First-principles data

formula & space group & case & theory & remark & transverse orbital magnetoresistance Δρ/ρ at Bλ = 100 T nm (averaged over three axes) [%] & transverse orbital magnetoresistance Δρ/ρ at Bλ = 1000 T nm (averaged over three axes) [%] & ordinary (orbital) longitudinal magnetoresistance averaged over three axes at a field–mean-free-path product of 100 T nm [%] & ordinary (orbital) longitudinal magnetoresistance averaged over three axes at a field–mean-free-path product of 1000 T nm [%] \\
\hline
LaPd2Si2 & I4/mmm & r2SCAN structure & LAK + Boltzmann transport with a constant mean free path & not checked against measurements & 0.75 & 19 & 0.24 & 9.8 \\
BaNb4O6 & P4/mmm & r2SCAN structure & PBEsol + Boltzmann transport with a constant mean free path & not checked against measurements & 1.4 & 35 & 0.76 & 9.6 \\
Ca4Ni4Ge3 & Cmcm & r2SCAN structure, axes a < b < c & HSE06 + Boltzmann transport with a constant mean free path & not checked against measurements & 3.8 & 74 & 2.8 & 34 \\
NaCl-type scandium antimonide & - & r2SCAN structure & HSE06 + Boltzmann transport with a constant mean free path & not checked against measurements; without dispersion, so weakly bound layers or chains may lie too far apart & 1.4 & 79 & 0.099 & 1.6 \\
Lu5Pt3 & P63/mcm & r2SCAN structure & PBEsol + Boltzmann transport with a constant mean free path & not checked against measurements & 2.6 & 65 & 1.2 & 25 \\
B2 TiRu & Pm-3m & r2SCAN structure & r²SCAN with spin–orbit coupling + Boltzmann transport with a constant mean free path & not checked against measurements & 0.48 & 31 & 0.018 & 0.49 \\
LaNi4Si & Cmmm & r2SCAN structure, axes c < a < b & r²SCAN with spin–orbit coupling + Boltzmann transport with a constant mean free path & not checked against measurements & 1.4 & 41 & 0.89 & 24 \\
α-tantalum & - & r2SCAN structure & HSE06 + Boltzmann transport with a constant mean free path & not checked against measurements & 0.15 & 9.0 & 0.060 & 2.3 \\
LaPtSi2 & Cmcm & r2SCAN structure, axes c < a < b & HSE06 + Boltzmann transport with a constant mean free path & not checked against measurements & 2.1 & 44 & 0.84 & 14 \\
Y3Pt2Ga9 & Immm & r2SCAN structure, axes a < b < c & r²SCAN with spin–orbit coupling + Boltzmann transport with a constant mean free path & not checked against measurements & 1.8 & 50 & 0.77 & 16 \\
ScCuSi & Pnma & r2SCAN structure, axes b < a < c & HSE06 + Boltzmann transport with a constant mean free path & not checked against measurements & 3.2 & 72 & 0.83 & 11 \\
Y2Pd2In & P4/mbm & r2SCAN structure & PBEsol + Boltzmann transport with a constant mean free path & not checked against measurements & 3.5 & 77 & 0.83 & 11 \\
Mg3Au & P63/mmc & r2SCAN structure & PBEsol + Boltzmann transport with a constant mean free path & not checked against measurements & 1.9 & 41 & 0.82 & 13 \\
Lu3Ru & Pnma & r2SCAN structure, axes c < a < b & PBEsol + Boltzmann transport with a constant mean free path & not checked against measurements & 4.1 & 100 & 2.2 & 46 \\
Pt2Te3 & R-3m & r2SCAN structure & LAK + Boltzmann transport with a constant mean free path & not checked against measurements; without dispersion, so weakly bound layers or chains may lie too far apart & 2.0 & 71 & 2.5 & 63 \\
α-hafnium & - & r2SCAN structure & LAK + Boltzmann transport with a constant mean free path & not checked against measurements & 0.28 & 17 & 0.049 & 1.2 \\
AgBi6S9 & C2/m & r2SCAN structure, axes b < a < c & LAK + Boltzmann transport with a constant mean free path & not checked against measurements; without dispersion, so weakly bound layers or chains may lie too far apart & 3.6 & 100 & 4.2 & 48 \\
HfAu3 & Pmmn & r2SCAN structure, axes a < c < b & PBEsol + Boltzmann transport with a constant mean free path & not checked against measurements & 1.8 & 37 & 0.89 & 14 \\
Ca3Tl5 & Cmcm & r2SCAN structure, axes b < a < c & r²SCAN with spin–orbit coupling + Boltzmann transport with a constant mean free path & not checked against measurements & 4.2 & 81 & 1.3 & 23 \\
Ti2TlC & P63/mmc & r2SCAN structure & PBEsol + Boltzmann transport with a constant mean free path & not checked against measurements & 1.1 & 36 & 0.18 & 4.1 \\
YTe3 & Cmcm & r2SCAN structure, axes a < c < b & PBEsol + Boltzmann transport with a constant mean free path & not checked against measurements; without dispersion, so weakly bound layers or chains may lie too far apart & 1.4 & 80 & 0.81 & 16 \\
B2 AuCd & Pm-3m & r2SCAN structure & LAK + Boltzmann transport with a constant mean free path & not checked against measurements; the lattice has imaginary phonons at 295 K in one or more functionals & 0.45 & 17 & 0.19 & 6.5 \\
La3Pt4Zn4 & Immm & r2SCAN structure, axes a < b < c & PBEsol + Boltzmann transport with a constant mean free path & not checked against measurements & 3.0 & 63 & 1.6 & 22 \\
Y3Ni6Al2 & Im-3m & r2SCAN structure & r²SCAN with spin–orbit coupling + Boltzmann transport with a constant mean free path & not checked against measurements & 3.7 & 70 & 2.1 & 32 \\
Zr3Cu4Si6 & I4/mmm & r2SCAN structure & PBEsol + Boltzmann transport with a constant mean free path & not checked against measurements & 3.3 & 79 & 1.5 & 21 \\
Nb3Ir & Pm-3n & r2SCAN structure & HSE06 + Boltzmann transport with a constant mean free path & not checked against measurements & 1.3 & 36 & 0.37 & 3.9 \\
BaNi12B6 & R-3m & r2SCAN structure & HSE06 + Boltzmann transport with a constant mean free path & not checked against measurements & 2.2 & 47 & 1.1 & 20 \\
Ca5Ir & Pnma & r2SCAN structure, axes c < a < b & r²SCAN + Boltzmann transport with a constant mean free path & not checked against measurements & 6.9 & 110 & 4.5 & 49 \\
Zr5ZnSn3 & P63/mcm & r2SCAN structure & LAK + Boltzmann transport with a constant mean free path & not checked against measurements & 3.2 & 73 & 1.8 & 31 \\
chromium diphosphide & C2/m & r2SCAN structure, axes b < c < a & r²SCAN + Boltzmann transport with a constant mean free path & not checked against measurements & 0.33 & 22 & 0.12 & 5.4 \\
ScRuSi & P-62m & r2SCAN structure & PBEsol + Boltzmann transport with a constant mean free path & not checked against measurements & 1.5 & 47 & 0.80 & 23 \\
LaMgAg & P-62m & r2SCAN structure & PBEsol + Boltzmann transport with a constant mean free path & not checked against measurements & 2.2 & 65 & 1.3 & 23 \\